r2SCAN on HSE06 geometries gives a Ge–Fe defect pair (Ge(Ga)–Fe(Ga)) in GaN (charge +1, spin 5/2, about Cs symmetry, nucleus: Ga with 4 N at 1.95 Å, 3.19 Å from the atom with the most spin) (remark: the isotropic part lacks core polarization; in a test radical the isotropic part was over 25% off the all-electron value) an isotropic ⁶⁹Ga hyperfine coupling a of 6.31 MHz and an axial ⁶⁹Ga hyperfine coupling b (A∥ = a + 2b) of 1.25 MHz.